According to DD-RSH-CAM, As on the Se site (As<sub>Se</sub>) in Ge<sub>4</sub>Se<sub>9</sub> (Pca2<sub>1</sub>, #29) (site 4a at 0.15 0.3 0.09) has a (+/0) charge transition level above the VBM of 1.10 eV, a (+/0) charge transition level below the CBM of 1.92 eV, a (0/-) charge transition level above the VBM of 1.83 eV and a (0/-) charge transition level below the CBM of 1.19 eV.
At the HSE level, F on the S site (F<sub>S</sub>) in Ge<sub>4</sub>Se<sub>3</sub>S (P-1, #2) shows a (+/-) charge transition level above the VBM of 1.09 eV and a (+/-) charge transition level below the CBM of 0.38 eV.
At the r2SCAN with HSE06 band edges level, interstitial Si (Si<sub>i</sub>) in sillimanite (Al<sub>2</sub>SiO<sub>5</sub>) shows a (4+/3+) charge transition level above the VBM of 2.57 eV, a (4+/3+) charge transition level below the CBM of 4.50 eV, a (+/0) charge transition level above the VBM of 4.60 eV, a (+/0) charge transition level below the CBM of 2.47 eV, a (0/3-) charge transition level above the VBM of 6.34 eV and a (0/3-) charge transition level below the CBM of 0.73 eV.
According to r²SCAN, a neutral missing O atom (v<sub>O</sub>) in BaCoOS (Cmcm, #63) (O-rich) has a formation enthalpy of 4.64 eV.
According to r2SCAN+rVV10, the (0 0 1) surface plane of La<sub>5</sub>Si<sub>2</sub>Bi<sub>2</sub> (Cmce, #64) (terminated by 2 La, with Si beneath) has a sphere-integrated magnetic moment of the topmost lanthanum atoms of 0.15 Bohr magnetons.
According to r²SCAN, the (3 1 0) surface plane of Sc<sub>6</sub>Te<sub>2</sub>Se (C2/m, #12) (Te-terminated, with Sc beneath) has a direction-averaged surface stress (tensile positive) of 1.0 N/m.
At the r2SCAN with HSE06 band edges level, interstitial Ba (Ba<sub>i</sub>) in Ba<sub>2</sub>Si<sub>3</sub>O<sub>8</sub> (P2<sub>1</sub>, #4) (remark: further charges may be stable) shows a (2+/0) charge transition level above the VBM of 4.76 eV and a (2+/0) charge transition level below the CBM of 1.53 eV.
At the r2SCAN with HSE06 band edges level, a missing Sr atom (Va<sub>Sr</sub>) in SrSnV<sub>2</sub>O<sub>8</sub> (C2/c, #15) (in the growth that favours it most) (remark: further charges may be stable) shows a ΔH<sub>f</sub> (E<sub>F</sub> = E<sub>VBM</sub> + E<sub>g</sub>/2) of 2.54 eV.